First-principles data

ZrSiC2 (space group Pmn2_1, No. 31) / BEEF-vdW / formation energy from the elements: -0.20 eV atom⁻¹
MgCN2 (space group R-3m), -2% biaxial strain in the (0001) plane / WC / theoretical Eg: 3.52 eV
TaCoPtZn (space group I-4m2, No. 119) / HSE06 hybrid DFT / stiffness matrix element C33: 384.9 GPa / stiffness matrix element C44: 117.9 GPa / ν (Hill average): 0.314
MgHgTe2 (space group P-4m2), +1% biaxial strain in the (001) plane, other dimensions held / B3LYP+SOC (remark: without LO-TO splitting) / highest Γ-point phonon frequency: 232 cm⁻¹
La2Rh (space group R-3m, No. 166), (0001) biaxial strain, ε = -0.8% / DFT (PBEsol) (remark: doubtful: it relaxed to a cell whose proportions differ from the given one's by over 8%) / volume: 29.5 Å3/atom
Mg6Hf2ZrIn3 (space group C2/m, No. 12) / r2SCAN+SOC / average DOS within approximately ±0.4 eV of the Fermi level: 0.415 states/eV per atom
La3In2Si (space group P-3m1, No. 164) / DFT-LDA / average DOS within approximately ±0.2 eV of the Fermi level: 0.505 states/eV per atom
TaV (space group Pm-3m, No. 221), (1+1) SL / r2SCAN+SOC / average DOS within approximately ±0.4 eV of the Fermi level: 1.559 states/eV per atom / Drude plasma energy ħω_p averaged over directions: 7.952 eV / ρ × λ (directional average): 3.981 10⁻¹⁶ Ω m²
TiCrRu6 (space group P4/mmm, No. 123) / r2SCAN meta-GGA / formation energy from the elements: -0.03 eV atom⁻¹
RbBe2F5 (space group C2, No. 5), shear strain of +1.5% between the [010] and [100] directions / PBEsol0 / theoretical Eg: 10.29 eV
Hf2TiN2 (space group C2/m, No. 12) / r2SCAN meta-GGA / cell parameter a: 5.459 Å / unit-cell parameter b: 3.150 Å / cell parameter along the c axis: 7.766 Å / density ρ: 11.07 g/cm^3 / average nearest-neighbour interatomic distance: 2.198 Å / average distance between Ti and its 6 nearest neighbours: 2.178 Å
TiZrPtSe6 (space group P312, No. 149) / rVV10 (remark: without LO-TO splitting) / highest Γ-point phonon frequency: 236 cm⁻¹
PtRh3 (space group P4/mmm) / r2SCAN meta-GGA / average DOS within approximately ±0.2 eV of the Fermi level: 1.299 states/eV per atom / mean carrier speed at the Fermi energy: 4.269 10⁵ m/s / Drude plasma energy ħω_p averaged over directions: 8.277 eV / ħω_p,ab: 8.555 eV / free-carrier plasma energy in the c direction: 7.691 eV / ρ × λ (directional average): 4.149 10⁻¹⁶ Ω m²
LaZrPO6 (space group P312, No. 149) / r2SCAN+D3(BJ)-ATM / ε(0): 22.9
Y2HfIn2 (space group Immm, No. 71) / DFT (PBEsol) / average DOS within approximately ±0.2 eV of the Fermi level: 1.064 states/eV per atom / G_VRH: 36.21 GPa / modulus of elasticity (Hill average): 92.87 GPa / Drude plasma energy ħω_p averaged over directions: 3.035 eV / ρ × λ (directional average): 17.50 10⁻¹⁶ Ω m² / ν (Hill average): 0.282
BaCd2Pb3S6 (space group C2/m, No. 12) / RS-DDH / theoretical Eg: 1.69 eV
NiBiTe (space group Pmn2_1, No. 31) / DFT (PBEsol) / average DOS within approximately ±0.2 eV of the Fermi level: 0.591 states/eV per atom / G_VRH: 36.24 GPa / modulus of elasticity (Hill average): 95.48 GPa / ν (Hill average): 0.317 / isotropic aggregate VP: 3.741 km s⁻¹ / isotropic aggregate VS: 1.935 km s⁻¹
MgHgS2 (space group R-3m) / r2SCAN meta-GGA / hole eff. mass (directional harmonic avg.): 1.060 m_0
BaSrMg2SeS3 (space group Pmm2, No. 25) / PET-OMat-S (machine-learned potential) / volume: 25.7 Å3/atom
ZrMoS4 (space group Pm), +3% biaxial strain in the (001) plane, other dimensions held / HSE06+D3(BJ) / lowest optical phonon frequency at Γ (imaginary shown as negative): 111.1 cm⁻¹
SnMoTe4 (space group Cm, No. 8) / r2SCAN+rVV10 / volume: 28.5 Å3/atom
Ti2Se3 (space group R-3c), +0.5% biaxial strain in the (0001) plane / MACE-MPA-0 (machine-learned potential) / volume: 21.1 Å3/atom
pyrite-type magnesium peroxide, -3% uniaxial strain parallel to [001] / AM05 (remark: without LO-TO splitting) / highest Γ-point phonon frequency: 921 cm⁻¹
Sr2Au2GeSi (space group P4mm) / PET-OMat-S (machine-learned potential) / formation energy from the elements: -0.49 eV atom⁻¹